Calculated properties

AgCuB$_{2}$O$_{4}$ [C2] | r2SCAN+D3(BJ) | conduction-band effective mass: 0.86 m0